First-principles data

Task: estimate the HSE06 (VASP, on relaxed structures, arrangements: 3) result for a single Se hop via Si⁰-Si²⁺-O (Si(001)/SiO2 interface, model A, entry #30, r(Si-Si) = 2.39 Å, θ(Si-O-Si) = 141°).
Answer: net energy change on hopping 0.960 eV

Q: What does the mean of r2SCAN and BEEF-vdW give for oxygen on the (0001) face of technetium subjected to +6.5% strain?
A: The E_ads(O) at 1/4 ML is -4.03 eV and the layer inversion energy for the two outermost layers under adsorbed oxygen is 0.00 eV per atom.

Task: estimate the CCSD(T) at the basis limit result for the SiH(OH) + H3Si–SiH3 insertion reaction.
Answer: ΔE‡_ins 36.83 kJ/mol, ΔE_rxn -165.06 kJ/mol and singlet–triplet gap of the inserting species 169.08 kJ/mol

Task: estimate the LDA (VASP, on a learned potential's structure, grain ang: 12, mesh ang: 21) result for a Σ17(223) grain boundary in Ir with H in hole 2 and C in hole 3 and N for its roomy atom and P for its tight atom.
Answer: ΔE_seg per defect -1.06 eV

Q: What does a tunnelling model on HSE06 + spin-orbit coupling give for a-Ti0.50Si0.50/Si contact sample #3 with Si-site Ga in the film (site #1, neighbors 4 × Ti, 3 × Si)?
A: The log₁₀ of the contact resistance-area product in Ω·cm² is -7.97.

Q: What does HSE06 (CP2K, on relaxed structures, arrangements: 3) give for Si hopping along Si¹⁺-O-Si³⁺ at a Si(110)/SiO2 interface, model C (across 29: Si-O-Si 144°) at +3.2% strain?
A: The net energy change on hopping is 0.800 eV.

Q: What does the mean of r2SCAN and BEEF-vdW give for O2 with 1/4 ML coadsorbed O on a single-layer Rh film on Ru(0001)?
A: The Ea for O2 dissociation is 0.00 eV, the O2 dissociative adsorption energy E_ads is -2.20 eV and the work function of the surface without the incoming O2 is 5.71 eV.

Task: estimate the LDA (CP2K, on a learned potential's structure) result for the Mo Σ17(410) GB with interstitial O at site 1 and substitutional S at the small-volume site.
Answer: specific grain boundary resistance 1.004 fΩ m²